First-principles data

Within r2SCAN, Zr at the fcc Cu Σ19(331)[1-10] symmetric tilt grain boundary (substitutional at the most open Cu site, one solute per 1.11 nm²) (remark: this method missed its lab check) is found to have a segregation energy ΔE_seg from a bulk Cu substitutional site (negative if bound) of -0.73 eV.